DFT results

Within DFT-LDA, wz-Ga0.75Sc0.25N containing compensating V_cation (4.17% of cation sites) and V_N (4.17% of N sites) (no applied stress, one SQS realization with cell contents Ga34Sc12N46) (remark: the same calculation in HSE06 missed its lab check) is found to have a calculated band gap (counting any defect levels) of 1.5 eV.
the reactant adduct in the vapor-phase protolysis step MoO2I2 + HCOOH → MoO2(HCOO)I + HI (singlet state) was studied in r2SCAN-D4//ωB97X-D3(BJ) (remark: not checked against measurements), where its enthalpy at 298 K relative to the separated reactants equals -45.2 kJ/mol.
Within rev-vdW-DF2, CH2CC adsorbed on Si-terminated TaSi2(10-12) is found to have a net Bader charge on the adsorbate of -2.62 e, a work function change on adsorption (one adsorbate per 1.53 nm²) of -0.19 eV and a highest harmonic wavenumber of the adsorbate of 3004 cm-1.
the aqueous conversion of [Al(C2H3O2)2(H2O)4]⁺ (octahedral, singlet, ligand bound by 2 carboxyl O) to [Al(C2H3O2)2(H2O)3]⁺ (octahedral, singlet, ligand bound by 3 carboxyl O) (balanced by liquid water; ligand, in any protonation state: acetate) was studied in LC-ωPBE-D3(BJ)/SMD//B3LYP-D4 with no outer waters (remark: not checked against measurements), where its standard Gibbs energy change at 25 °C equals 5.2 kJ/mol.
Within rev-vdW-DF2 on r2SCAN+rVV10 geometries, the reaction Ga-O + H2 → Ga-H + H-O of one molecule with one Ga-O bond in non-crystalline InGaZnO4 (averaged over 3 representative bonds) (remark: barely checked against measurements; a learned potential made the glass; probably about 0.2 eV too low, to judge by coupled cluster on molecules; the search is unsure in glasses with a metal; reducing the cations instead may be far more favourable; at some sites the attacked bond doesn't fully break) is found to have a transition-state energy (relative to the free gas and the empty glass) of 2.13 eV.
Within r2SCAN + T-matrix and Boltzmann transport, Si-site W (W_Si) in 3C-SiC (+2 charge state, 1 × 10²⁰ defects per cm³, excluding phonon scattering by free carriers) (remark: this method missed its lab check on dopants that give free carriers; the defect's scattering is probably a little low) is found to have a lattice thermal conductivity at 300 K (with only the defect's force-constant change) of 347 W/(m K).
Within GGA-PBEsol, V_Rh–V_Si complex in RhSi in No. 62 (remark: not checked against measurements) is found to have a binding energy (positive if they attract) (Si vacancy and Rh vacancy) of 0.82 eV.
the gas-phase reaction MoCl4 → MoCl3 + Cl was studied in PBE0-D3(BJ), where its reaction enthalpy at 298 K equals 333.4 kJ/mol and its reaction entropy at 298 K and 1 bar equals 137 J/(mol K).
Within r²SCAN, the Σ65 (740)[001] symmetric tilt grain boundary in diamond-cubic Si (remark: from thin grains and few k-points, so it can be tenths of an eV off) is found to have a calculated band gap of 0.86 eV.
Within RPBE, 5-atom Co cluster on the Pt(111) surface (lowest-energy structure found, unreacted with the surface) (remark: the same calculation in r2SCAN+rVV10 missed its lab check) is found to have a binding energy per atom against isolated adatoms (positive if bound) of 0.33 eV, an energy to detach one atom as an isolated adatom of 0.56 eV, an energy per atom relative to the bulk metal of 0.60 eV, a binding energy per atom against free atoms (positive if bound) of 3.75 eV and an energy to split into adsorbed clusters of 3 and 2 atoms of 0.83 eV.
Within PBE0-D3(BJ)/SMD//B3LYP-D4 with 12 explicit outer waters, the ligand-exchange equilibrium [Hg(H2O)6]²⁺ + C2H7NO ⇌ [Hg(C2H7NO)(H2O)3]²⁺ + 3 H2O in water (ligand, in any protonation state: ethanolamine) (remark: the same calculation in ωB97M-V/SMD missed its lab check; the method's mean absolute error on like measurements is 2.2 log units) is found to have a log10 of the binding constant at 25 °C of 11.0.
Within ωB97M-V//ωB97X-D3(BJ), the Sb + CF3 dissociation channel of the isolated Sb(CF3) molecule (remark: not checked against measurements) is found to have a bond dissociation energy at 0 K of 2.13 eV.